## diamond cubic Si [Fd-3m], Fe_{i}-Ga_{Si} associate, charge 0, spin 3/2, about C3v symmetry, nucleus: Fe with 9 Si at 2.44 to 2.80 Å and 1 Ga at 2.49 Å, part of the defect and with the most spin
PBEsol on HSE06 geometries results
remark: transition-metal guests' couplings missed their lab check; the orbital term is left out, and may be large
isotropic hyperfine constant a of iron-57: -11.5 MHz
b(⁵⁷Fe) in A∥ = a + 2b: 2.23 MHz

## beta-Si3N4 [P63/m], interstitial Fe, charge +2, spin 2, about Ci symmetry, nucleus: Fe with 6 N at 2.38 Å, part of the defect and with the most spin
PBEsol on HSE06 geometries results
remark: transition-metal guests' couplings missed their lab check; the orbital term is left out, and may be large
isotropic hyperfine constant a of iron-57: -10.8 MHz
b(⁵⁷Fe) in A∥ = a + 2b: 5.18 MHz

## alpha-Al2O3, point defect Fe_{Al}, charge -2, spin 3/2, about C3 symmetry, nucleus: Fe with 6 O at 2.02 to 2.29 Å, part of the defect and with the most spin
r²SCAN on HSE06 geometries results
remark: transition-metal guests' couplings missed their lab check; the orbital term is left out, and may be large
isotropic hyperfine constant a of iron-57: -15.6 MHz
b(⁵⁷Fe) in A∥ = a + 2b: 1.76 MHz

## rutile SnO2, point defect Fe_{Sn}, charge 0, spin 2, about D2h symmetry, nucleus: Fe with 6 O at 1.91 to 2.06 Å, part of the defect and with the most spin
PBEsol on HSE06 geometries results
remark: transition-metal guests' couplings missed their lab check; the orbital term is left out, and may be large
isotropic hyperfine constant a of iron-57: -14.2 MHz
b(⁵⁷Fe) in A∥ = a + 2b: 3.11 MHz

## monoclinic Ga2O3, point defect Fe_{Ga}, charge +1, spin 2, on the Ga site with 6 O at a mean 2.00 Å, about C1 symmetry, nucleus: Fe with 6 O at 1.84 to 2.16 Å, part of the defect and with the most spin
PBEsol on HSE06 geometries results
remark: transition-metal guests' couplings missed their lab check; the ground state is unsure; the orbital term is left out, and may be large
isotropic hyperfine constant a of iron-57: -14.0 MHz
b(⁵⁷Fe) in A∥ = a + 2b: 4.16 MHz

## alpha-quartz SiO2 [P3221], point defect Fe_{Si}, charge -1, spin 5/2, about C2 symmetry, nucleus: Fe with 4 O at 1.83 to 1.84 Å, part of the defect and with the most spin
PBEsol on HSE06 geometries results
remark: transition-metal guests' couplings missed their lab check; the orbital term is left out, and may be large
isotropic hyperfine constant a of iron-57: -15.6 MHz
b(⁵⁷Fe) in A∥ = a + 2b: -0.10 MHz

## HfZrO4 [Pc], point defect Fe_{Hf}, polar orthorhombic phase, Hf and Zr in alternate (001) planes, charge 0, spin 3, about C1 symmetry, nucleus: Fe with 6 O at 2.03 to 2.09 Å, part of the defect and with the most spin
r²SCAN on HSE06 geometries results
remark: transition-metal guests' couplings missed their lab check; a lower, rearranged state exists; the orbital term is left out, and may be large
isotropic hyperfine constant a of iron-57: -14.6 MHz
b(⁵⁷Fe) in A∥ = a + 2b: 0.10 MHz

## rutile (TiO2), point defect Fe_{Ti}, charge -2, spin 2, about D2h symmetry, nucleus: Fe with 6 O at 2.04 to 2.10 Å, part of the defect and with the most spin
r²SCAN on HSE06 geometries results
remark: transition-metal guests' couplings missed their lab check; the orbital term is left out, and may be large
isotropic hyperfine constant a of iron-57: -19.0 MHz
b(⁵⁷Fe) in A∥ = a + 2b: 4.14 MHz